Computed values

When an O atom (bonded to 2 In and 2 Zn; 2.81 Å from the defect) at an O vacancy holding one H (charge +1; as H on metal; the missing O was bonded to 1 In, 1 Ga and 1 Zn; nearest metals Zn at 1.9 Å, In at 2.2 Å, In at 3.0 Å, Zn at 3.1 Å and Zn at 3.1 Å) in amorphous In-Ga-Zn oxide (In:Ga:Zn = 2:1:3) is calculated with DFT-r2SCAN (remark: not checked against measurements; a learned potential made the glass; includes a lasting rearrangement of the glass; without the cell's charged background, about 0.2 eV higher per unit of positive charge; with the core hole its sign may differ), the initial-state O 1s binding-energy shift (relative to its element's mean in the defect-free film) is 0.07 eV and the initial-state O 1s binding-energy shift (relative to the same atom without the defect) is -0.09 eV.
When an O atom (bonded to 1 In and 2 Ga; 3.66 Å from the defect) at interstitial H (charge +1; as a hydroxyl; nearest metals Ga at 2.3 Å, In at 2.6 Å, In at 2.6 Å, Ga at 2.7 Å and Ga at 2.7 Å) in In-Ga-O in the amorphous phase (In:Ga at. ratio 1:2) is calculated with DFT-r2SCAN (remark: not checked against measurements; a learned potential made the glass; without the cell's charged background, about 0.2 eV higher per unit of positive charge; with the core hole its sign may differ), the initial-state O 1s binding-energy shift (relative to its element's mean in the defect-free film) is 0.14 eV and the initial-state O 1s binding-energy shift (relative to the same atom without the defect) is -0.01 eV.
We ran DFT-r2SCAN on an O atom (bonded to 3 In; 3.86 Å from the defect) at interstitial H (charge -1; as H on metal; nearest metals In at 1.9 Å, In at 2.1 Å, Ga at 2.3 Å, Ga at 2.6 Å and In at 2.8 Å) in a-In–Ga–Zn–O with cation ratio In:Ga:Zn = 10:1:1 (remark: not checked against measurements; a learned potential made the glass; usually not the lowest form at this charge; without the cell's charged background, about 0.2 eV higher per unit of positive charge; with the core hole its sign may differ) and found that its initial-state O 1s binding-energy shift (relative to its element's mean in the defect-free film) is -0.35 eV and its initial-state O 1s binding-energy shift (relative to the same atom without the defect) is -0.07 eV.
When an O atom (bonded to 3 Ga; 2.93 Å from the defect) at interstitial H (charge +1; as a hydroxyl; nearest metals Ga at 2.3 Å, Ga at 2.6 Å, Ga at 2.7 Å, Ga at 3.1 Å and Ga at 3.3 Å) in Ga-Zn-O in the amorphous phase (Ga:Zn at. ratio 2:1) is calculated with DFT-r2SCAN (remark: not checked against measurements; a learned potential made the glass; includes a lasting rearrangement of the glass; without the cell's charged background, about 0.2 eV higher per unit of positive charge; with the core hole its sign may differ), the initial-state O 1s binding-energy shift (relative to its element's mean in the defect-free film) is 0.66 eV and the initial-state O 1s binding-energy shift (relative to the same atom without the defect) is 0.09 eV.
When an O atom (bonded to 1 In, 1 Ga and 1 Zn; 2.71 Å from the defect) at interstitial H (charge +1; as a hydroxyl; nearest metals Zn at 2.4 Å, In at 2.5 Å, Zn at 2.5 Å, In at 2.6 Å and Zn at 2.7 Å) in a-In–Ga–Zn–O with cation ratio In:Ga:Zn = 1:1:4 is calculated with DFT-r2SCAN (remark: not checked against measurements; a learned potential made the glass; includes a lasting rearrangement of the glass; without the cell's charged background, about 0.2 eV higher per unit of positive charge; with the core hole its sign may differ), the initial-state O 1s binding-energy shift (relative to its element's mean in the defect-free film) is -0.32 eV and the initial-state O 1s binding-energy shift (relative to the same atom without the defect) is -0.20 eV.
When an O atom (bonded to 2 In and 1 Ga; 3.18 Å from the defect) at an O vacancy with one H 3.2 Å away (charge -1; as H on metal; the missing O was bonded to 1 In, 1 Ga and 1 Zn; the metals nearest to the vacant site are In at 1.7 Å, In at 2.0 Å, In at 2.3 Å, Zn at 2.3 Å and Zn at 3.7 Å) in a-In–Ga–Zn–O with cation ratio In:Ga:Zn = 5:1:6 is calculated with DFT-r2SCAN (remark: not checked against measurements; a learned potential made the glass; the structure isn't a minimum in HSE06; metals trap two of the electrons, and in HSE06 such forms are almost never as stable as charge +1; without the cell's charged background, about 0.2 eV higher per unit of positive charge; with the core hole its sign may differ), the initial-state O 1s binding-energy shift (relative to its element's mean in the defect-free film) is -0.15 eV and the initial-state O 1s binding-energy shift (relative to the same atom without the defect) is -0.06 eV.
We ran DFT-r2SCAN on an O atom (bonded to 4 Ga; to 3 Ga without the defect; 3.50 Å from the defect) at an O vacancy with one H 3.2 Å away (charge -1; as H on metal; the missing O was bonded to 3 Ga; the metals nearest to the vacant site are Ga at 1.6 Å, In at 1.8 Å, Ga at 2.1 Å, Ga at 3.1 Å and Ga at 3.4 Å) in In-Ga-O in the amorphous phase (In:Ga at. ratio 1:5) (remark: not checked against measurements; a learned potential made the glass; metals trap two of the electrons, and in HSE06 such forms are almost never as stable as charge +1; without the cell's charged background, about 0.2 eV higher per unit of positive charge; with the core hole its sign may differ) and found that its initial-state O 1s binding-energy shift (relative to its element's mean in the defect-free film) is 0.35 eV and its initial-state O 1s binding-energy shift (relative to the same atom without the defect) is 0.01 eV.
When an O atom (bonded to 1 In, 1 Ga and 1 Zn; to 1 In, 1 Ga and 2 Zn without the defect; 3.40 Å from the defect) at interstitial H (charge -1; as a hydroxyl; nearest metals Ga at 2.5 Å, Zn at 2.5 Å, Zn at 2.6 Å, Ga at 2.7 Å and In at 2.9 Å) in amorphous In-Ga-Zn oxide (In:Ga:Zn = 1:3:2) is calculated with DFT-r2SCAN (remark: not checked against measurements; a learned potential made the glass; metals trap two of the electrons, and in HSE06 such forms are almost never as stable as charge +1; includes a lasting rearrangement of the glass; without the cell's charged background, about 0.2 eV higher per unit of positive charge; with the core hole its sign may differ), the initial-state O 1s binding-energy shift (relative to its element's mean in the defect-free film) is -0.20 eV and the initial-state O 1s binding-energy shift (relative to the same atom without the defect) is 0.11 eV.
When an O atom (bonded to 2 In and 2 Zn; 2.82 Å from the defect) at interstitial H (charge -1; as H on metal; nearest metals Zn at 1.6 Å, In at 1.8 Å, Zn at 2.3 Å, Zn at 3.3 Å and In at 3.4 Å) in In-Zn-O in the amorphous phase (In:Zn at. ratio 1:2) is calculated with DFT-r2SCAN (remark: not checked against measurements; a learned potential made the glass; usually not the lowest form at this charge; without the cell's charged background, about 0.2 eV higher per unit of positive charge; with the core hole its sign may differ), the initial-state O 1s binding-energy shift (relative to its element's mean in the defect-free film) is 0.07 eV and the initial-state O 1s binding-energy shift (relative to the same atom without the defect) is -0.10 eV.
We ran DFT-r2SCAN on an O atom (of a hydroxyl; neighbours Ga at 1.93 Å (which has 4 O), Zn at 1.95 Å (4 O); H at 0.981 Å; 0.98 Å from the defect) at an O vacancy holding two H (charge +2; as one H on metal and a hydroxyl; the missing O was bonded to 2 Ga and 1 Zn; nearest metals Ga at 1.9 Å, Ga at 2.2 Å, Zn at 2.6 Å, Ga at 3.0 Å and Ga at 3.6 Å) in a-In–Ga–Zn–O with cation ratio In:Ga:Zn = 1:4:1 (remark: not checked against measurements; a learned potential made the glass; without the cell's charged background, about 0.2 eV higher per unit of positive charge; with the core hole its sign may differ) and found that its initial-state O 1s binding-energy shift (relative to its element's mean in the defect-free film) is 1.12 eV and its initial-state O 1s binding-energy shift (relative to the same atom without the defect) is 1.54 eV.
When an O atom (bonded to 1 In and 2 Ga; 2.84 Å from the defect) at an O vacancy with one H 2.2 Å away (charge -1; as H on metal; the missing O was bonded to 1 In, 1 Ga and 2 Zn; the metals nearest to the vacant site are Zn at 1.4 Å, Ga at 1.5 Å, Zn at 2.0 Å, In at 2.4 Å and Zn at 3.4 Å) in a-In–Ga–Zn–O with cation ratio In:Ga:Zn = 4:2:3 is calculated with DFT-r2SCAN (remark: not checked against measurements; a learned potential made the glass; it may ionize in a larger cell; metals trap two of the electrons, and in HSE06 such forms are almost never as stable as charge +1; without the cell's charged background, about 0.2 eV higher per unit of positive charge; with the core hole its sign may differ), the initial-state O 1s binding-energy shift (relative to its element's mean in the defect-free film) is 0.38 eV and the initial-state O 1s binding-energy shift (relative to the same atom without the defect) is 0.05 eV.
We ran DFT-r2SCAN on an O atom (bonded to 2 Ga and 1 Zn; 2.79 Å from the defect) at an O vacancy with one H 2.5 Å away (charge -1; as H on metal; the missing O was bonded to 1 In and 2 Zn; the metals nearest to the vacant site are Zn at 1.2 Å, In at 1.9 Å, Zn at 2.8 Å, Ga at 3.1 Å and Ga at 3.4 Å) in InGaZnO₄ (amorphous, low density, 5.24 g/cm³) (remark: not checked against measurements; a learned potential made the glass; metals trap two of the electrons, and in HSE06 such forms are almost never as stable as charge +1; without the cell's charged background, about 0.2 eV higher per unit of positive charge; with the core hole its sign may differ) and found that its initial-state O 1s binding-energy shift (relative to its element's mean in the defect-free film) is -0.26 eV and its initial-state O 1s binding-energy shift (relative to the same atom without the defect) is -0.28 eV.
When an O atom (of a hydroxyl; neighbours Ga at 1.88 Å (which has 5 O), In at 2.16 Å (6 O), In at 2.63 Å (6 O); H at 0.991 Å; 0.99 Å from the defect) at interstitial H (charge -1; as a hydroxyl; nearest metals Ga at 2.3 Å, Ga at 2.4 Å, In at 2.8 Å, In at 3.0 Å and In at 3.1 Å) in In-Ga-O in the amorphous phase (In:Ga at. ratio 3:1) is calculated with DFT-r2SCAN (remark: not checked against measurements; a learned potential made the glass; it may ionize in a larger cell; metals trap two of the electrons, and in HSE06 such forms are almost never as stable as charge +1; without the cell's charged background, about 0.2 eV higher per unit of positive charge; with the core hole its sign may differ), the initial-state O 1s binding-energy shift (relative to its element's mean in the defect-free film) is 0.23 eV and the initial-state O 1s binding-energy shift (relative to the same atom without the defect) is 0.38 eV.
When an O atom (bonded to 3 In and 1 Zn; to 2 In and 1 Zn without the defect; 2.72 Å from the defect) at an O vacancy (charge +2; the missing O was bonded to 3 In; nearest metals In at 2.3 Å, In at 2.4 Å, In at 2.5 Å, Zn at 3.2 Å and In at 3.4 Å) in a-In–Ga–Zn–O with cation ratio In:Ga:Zn = 2:1:2 is calculated with DFT-r2SCAN (remark: not checked against measurements; a learned potential made the glass; includes a lasting rearrangement of the glass; without the cell's charged background, about 0.2 eV higher per unit of positive charge; with the core hole its sign may differ), the initial-state O 1s binding-energy shift (relative to its element's mean in the defect-free film) is -0.08 eV and the initial-state O 1s binding-energy shift (relative to the same atom without the defect) is 0.22 eV.
When an O atom (bonded to 2 In, 1 Ga and 1 Zn; 3.68 Å from the defect) at an O vacancy with one H 4.1 Å away (charge -1; as H on metal; the missing O was bonded to 3 In and 1 Ga; the metals nearest to the vacant site are In at 1.6 Å, In at 1.7 Å, In at 2.5 Å, In at 3.3 Å and In at 3.4 Å) in amorphous In-Ga-Zn oxide (In:Ga:Zn = 4:1:1) is calculated with DFT-r2SCAN (remark: not checked against measurements; a learned potential made the glass; it may ionize in a larger cell; metals trap two of the electrons, and in HSE06 such forms are almost never as stable as charge +1; without the cell's charged background, about 0.2 eV higher per unit of positive charge; with the core hole its sign may differ), the initial-state O 1s binding-energy shift (relative to its element's mean in the defect-free film) is 0.23 eV and the initial-state O 1s binding-energy shift (relative to the same atom without the defect) is 0.14 eV.
We ran DFT-r2SCAN on an O atom (bonded to 2 In and 2 Zn; 3.85 Å from the defect) at an O vacancy with one H 3.8 Å away (charge -1; as H on metal; the missing O was bonded to 3 In and 1 Zn; the metals nearest to the vacant site are Zn at 1.8 Å, In at 1.8 Å, In at 2.2 Å, Zn at 2.9 Å and In at 3.2 Å) in In-Zn-O in the amorphous phase (In:Zn at. ratio 2:1) (remark: not checked against measurements; a learned potential made the glass; it may ionize in a larger cell; metals trap two of the electrons, and in HSE06 such forms are almost never as stable as charge +1; without the cell's charged background, about 0.2 eV higher per unit of positive charge; with the core hole its sign may differ) and found that its initial-state O 1s binding-energy shift (relative to its element's mean in the defect-free film) is 0.11 eV and its initial-state O 1s binding-energy shift (relative to the same atom without the defect) is 0.03 eV.